Computed values

Gold incorporated on the hafnium sublattice (AuHf) in monoclinic HfO$_{2}$ [P2$_{1}$/c, monoclinic] (charge -2, spin 1/2, about C1 symmetry, nucleus: Hf with 7 O at 2.05 to 2.29 Å, 3.04 Å from the atom with the most spin) was studied in HSE06 (remark: hardly checked against measurements for such a metal; the isotropic part lacks core polarization), where its principal ¹⁷⁷Hf hyperfine value (smallest in size) equals -4.87 MHz, its principal ¹⁷⁷Hf hyperfine value (middle in size) equals -5.27 MHz and its principal ¹⁷⁷Hf hyperfine value (largest in size) equals -5.79 MHz.